Computed values

| crystal | system | method | remark | Na 1s XPS chemical shift vs. Na on the Zn site (q = -1) [eV] | Na 1s initial-state CLS vs. Na_Zn (q = -1) [eV] | final-state relaxation contribution to the Na 1s BE shift (reference: Na on the Zn sublattice at charge -1) [eV] |
|---|---|---|---|---|---|---|
| zincite (OZn) | Na-Mg pair (Na_Zn–Mg_Zn), charge -1, atom: Na with 4 O at 2.18 to 2.19 Å, part of the defect | r2SCAN ΔSCF | such values missed their lab check, which had only other elements | 0.01 | 0.01 | 0.00 |